We ran HSE06 with spin–orbit coupling on HgxCd1−xTe (x = 0.6875)/Zn0.125Cd0.875Se0.375Te0.625 grown on CdTe(001) and found that its conduction-band offset (Zn0.125Cd0.875Se0.375Te0.625 minus Hg0.6875Cd0.3125Te) is 0.555 eV, its valence-band offset (Hg0.6875Cd0.3125Te minus Zn0.125Cd0.875Se0.375Te0.625) is 0.400 eV, its computed band gap of Hg0.6875Cd0.3125Te is 0.105 eV and its computed band gap of Zn0.125Cd0.875Se0.375Te0.625 is 1.06 eV.
When MgTe/CdxMg1−xTe (x = 0.25) grown on CdTe(001) is calculated with HSE06 with spin–orbit coupling, the conduction-band offset (Cd0.25Mg0.75Te minus MgTe) is -0.328 eV, the valence-band offset (MgTe minus Cd0.25Mg0.75Te) is -0.178 eV, the computed band gap of MgTe is 2.93 eV and the computed band gap of Cd0.25Mg0.75Te is 2.43 eV.
We ran a dielectric-dependent hybrid with spin–orbit coupling on BaSnO3/BaZr0.25Sn0.75O3 on BaSnO3(001) (remark: this method failed a lab check: barrier for electrons) and found that its conduction-band offset (BaZr0.25Sn0.75O3 minus BaSnO3) is 1.67 eV.
We ran HSE06 with spin–orbit coupling on Si1−xSnx (x = 0.09375)/Si1−xGex (x = 0.40625) grown on Si0.78125Ge0.21875(001) and found that its conduction-band offset (Si0.59375Ge0.40625 minus Si0.90625Sn0.09375) is 0.170 eV, its valence-band offset (Si0.90625Sn0.09375 minus Si0.59375Ge0.40625) is -0.0350 eV, its computed band gap of Si0.90625Sn0.09375 is 0.804 eV and its computed band gap of Si0.59375Ge0.40625 is 0.939 eV.